Calculated properties

When monoclinic BiRbSiS4 (space group P2_1/c) is calculated with hybrid DFT (HSE06), the ε_∞ is 5.41, the index of refraction is 2.33, the birefringence Δn is 0.482, the sub-bandgap reflectance is 0.159 and the optical polarizability is 26.1 Å³ per formula unit.

We ran r²SCAN + SOC on holes in Ba8ZrTi7O24 (space group I4mm) and found that its largest ratio of power factor to scattering time at room temperature is 13 ×10¹⁰ W/(m K² s), its largest ratio of power factor to scattering time at 600 K is 25 ×10¹⁰ W/(m K² s) and its largest ratio of power factor to scattering time at 900 K is 32 ×10¹⁰ W/(m K² s).

When electrons in orthorhombic MgSr4Si2N6 (space group Fddd) is calculated with HSE06 + SOC, the maximum S²σ/τ at room temperature for abs(S) ≥ 100 μV/K is 2.5 ×10¹⁰ W/(m K² s), the maximum S²σ/τ at 600 K for abs(S) ≥ 100 μV/K is 6.9 ×10¹⁰ W/(m K² s) and the maximum S²σ/τ at 900 K for abs(S) ≥ 100 μV/K is 15 ×10¹⁰ W/(m K² s).

We ran r²SCAN+rVV10 on orthorhombic AgYBaSe3 (space group Cmcm) (at T = 300 K) and found that its median group velocity v_g of the heat carriers in the most thermally resistive direction is 1.5 km/s and its κ-weighted median phonon lifetime for transport along the least conductive direction is 19 ps.